scalar-relativistic ωB97M-V gives a pair of neutral Nb and Sn atoms in vacuum (lowest state found, impact parameter b = 0, vs. E_cm) (remark: not checked against measurements) a distance of closest approach r_0 at E = 1000 eV of 0.701 Å and a distance of closest approach r_0 at E = 3000 eV of 0.4975 Å.
r²SCAN+rVV10 predicts that bis(ethylcyclopentadienyl)ruthenium adsorbed on a full inhibitor layer of butylphosphonic acid (bound by BuPO3H2 + OH* → PC4H10O3* + H2O; 5.4 per nm²), less one molecule per cell, on OH-terminated amorphous Al2O3 (7.2 OH nm⁻²) (surface cell area 1.11 nm²) (remark: not checked against measurements; one patch of a glass that a learned potential made; the reference layer relaxed to a lower form; the slab has a lower form) has a non-dissociative adsorption energy (negative if bound) of -0.85 eV.
ωB97X-D3(BJ) predicts that gaseous MoCl5(NCO)⁻ (doublet, anion of: pentachloro(isocyanato)molybdenum) has a largest Cl–Mo–N bond angle of 178 degrees.
B2GP-PLYP-D3(BJ)//ωB97X-D3(BJ) predicts that the gas-phase dissociative ionization e⁻ + NiCp(allyl) → NiCp⁺ + allyl + 2 e⁻ (remark: not checked against measurements; the double hybrid and the other functionals disagree) has a thermochemical reaction threshold ΔE(0 K) of 10.76 eV.
HISS predicts that a single N-for-O substitution in an amorphous oxide with cation composition In:Ga:Zn = 4:1:1 (site: O, original bonds: O–In 2.04 Å, O–In 2.09 Å, O–In 2.12 Å) (remark: a learned potential made the glass; not checked against measurements, and a related check on crystals missed; a single hole may be bound too weakly; one site in one model) has a donor ionization energy (+/0) of 1.33 eV, an acceptor level (0/-) below E_c of 0.20 eV, a donor level (+/0) above E_v of 1.88 eV and an acceptor ionization energy (0/-) of 3.00 eV.
ωB97M-V//ωB97X-D3(BJ) predicts that the gas-phase dissociation MnCp(NH2)⁻ → MnCp + NH2⁻ (remark: not checked against measurements) has a dissociation energy at 0 K of 2.97 eV.
ωB97M(2)//PBE0-D3(BJ) predicts that the gas-phase reaction MoF5I → MoF5 + I has a BDE at 298 K of 67.4 kJ/mol.
optB88-vdW//rev-vdW-DF2 predicts that SiSiSi(ads) → Si2(ads) + Si(ads) on the Ir(111) surface (remark: the same calculation in rev-vdW-DF2 missed its lab check; an adsorbate's atoms are at most weakly bonded to each other; the barrier may be too low, as DFT didn't follow the whole path; a reactant or product has no intact minimum) has an E_TS − E_IS, with the adsorbed reactant as initial state of 0.40 eV.
harmonic transition-state theory on r²SCAN+rVV10//rev-vdW-DF2 gives the reaction MoCp(CO)2* → Mo(CO)2* + (Cp)* on Mo(110) precovered with 11.4 O per nm² (1.75 nm² cell) (remark: the same calculation in rev-vdW-DF2 missed its lab check on clean surfaces' barriers; the layer rearranges into a higher form than its reference, and a lower one may exist; the layer has a lower arrangement that the search missed; the barrier may be far too high, as the path may not begin at the reactant's lowest pose) a log10(k_rev/s⁻¹) at 300 °C, per site at unit coverages of -7.7.
CCSD(T)//PBE0-D3(BJ) predicts that the gas-phase reaction GaMe2(OiPr) → GaMe(OiPr) + Me (remark: not checked against measurements) has a BDE at 298 K of 318.3 kJ/mol.
r2SCAN meta-GGA predicts that a Na interstitial defect in tungsten silicide (#139) (remark: not checked against measurements; may not be converged with the cell's size; it pushes an atom of Si off its site) has an impurity formation energy of Na with μ_Na = E_bulk(Na) of 8.14 eV.
ωB97M-V/SMD//B3LYP-D4 predicts that the aqueous cleavage of the As-O bond of As(OH)2-OAs(OH)2 (a cluster model of the native oxide of a III-V compound of As) by HF (explicit solvation by 3 extra waters, 1 molar etchant, direct channel, not via an adduct) (remark: this method missed its lab check) has an electronic energy of the reactant complex relative to the isolated reactants of -36.6 kJ/mol, an electronic energy of the transition state relative to the separated reactants (As-F forms, As-O breaks and 4 H transfers) of 28.5 kJ/mol and an E_el(product complex) − E_el(separated reactants) of -49.4 kJ/mol.
HSE06 on r²SCAN geometries gives an In atom (neighbours O at 2.05, 2.07, 2.09 and 2.10 Å; nearest metal Ga at 3.17 Å; 4.37 Å from the defect) at an O vacancy (charge +1; the missing O was bonded to 1 In and 2 Ga; nearest metals In at 1.7 Å, Ga at 1.8 Å, Ga at 2.3 Å, Ga at 3.2 Å and Ga at 3.6 Å) in low-density non-crystalline InGaZnO4 (mass density 4.75 g/cm³) (remark: not checked against measurements; a learned potential made the glass; this method's Ga and In couplings were 30 to 70% too small in two measured radicals; the isotropic part lacks core polarization; this form is never the stable one in HSE06) an isotropic hyperfine parameter a for In-115 of 61.4 MHz, a ¹¹⁵In A-tensor principal value (smallest by absolute value) of 59.2 MHz, an intermediate-magnitude principal value of the ¹¹⁵In hyperfine tensor of 59.3 MHz and a principal value of A(¹¹⁵In) with the largest magnitude of 65.6 MHz.
B3LYP-D4/C-PCM predicts that the first transition state in the aqueous cleavage of the Si-N bond of Si(OPO(OH)2)(OH)2-NHSiH3 (a cluster model of nitride in phosphoric acid) by HF with H3O⁺ (3 further explicit waters, etchant at 1 mol/L, its parts already together, associative path; at this point: Si-F forms and H transfer) has a length of the Si–N bond to the leaving group of 1.842 Å, an imaginary-mode frequency ν_i (magnitude) of 178 1/cm, a Si···F distance for the bond being formed of 2.383 Å and an angle between the forming bond and the leaving-group bond of 175 degrees.
r2SCAN meta-GGA gives one N atom replacing one O atom in amorphous In-Zn oxide (In:Zn atomic ratio 1:2) (at an O site originally bonded to Zn at 1.93 Å, Zn at 2.07 Å, Zn at 2.07 Å, Zn at 2.15 Å, Zn at 2.16 Å) (remark: a learned potential made the glass; not checked against measurements, and a related check on crystals missed; one site in one model) a transition level (+/-) above E_v of 0.39 eV.
r²SCAN+rVV10//PBE0-D3(BJ) gives the gas-phase reaction AlH2(CH3CH(CH3)O) → AlH2(CH3) + CH3CHO (remark: not checked against measurements) a molar enthalpy of reaction at 298 K of 179.7 kJ/mol.